Simulation summary

Sc5BiTe4 [Immm], (010) surface, 11.7 Å film | PBEsol | density of states within about 0.2 eV of the Fermi level: 0.684 states/eV per atom
monoclinic ordered Mo₀.₂₅W₀.₇₅Pt₂ [C2/m, No. 12] | PET-OMAD-S (machine-learned potential) | transverse speed of sound in a polycrystal: 2.571 km/s | elastic Debye temperature: 347.2 K